Computed values

wurtzite-structure Ga0.75Sc0.25N with 2.08% of its cation sites occupied by Y, stress-free, one quasi-random Ga35Sc12YN48 cell / r2SCAN+rVV10 / effective coordination number around N 3.9 / mean N bond length 1.983 Å
orthorhombic Hf0.5Zr0.5O2(100) film on an amorphous SiO2 substrate, Zr atom (bonded to 7 O at 2.03 to 2.50 Å; 3.0 Å from the defect's centre; 3.6 Å into the orthorhombic Hf0.5Zr0.5O2 from the interface) at interstitial H (charge +1; 4.0 Å into the orthorhombic Hf0.5Zr0.5O2 from the interface) in a stack / PBEsol ΔSCF on HSE06 geometries (remark: atoms' shifts narrowly missed their lab check; one small model of the interface; the alloy is an ordered stand-in) / ΔE_B(Zr 3d) relative to the same atom in the defect-free system 0.16 eV / initial-state Zr 3d binding energy shift relative to the same atom in the defect-free structure 0.18 eV / Zr 3d ΔBE, final-state part (with defect minus without, same atom) -0.02 eV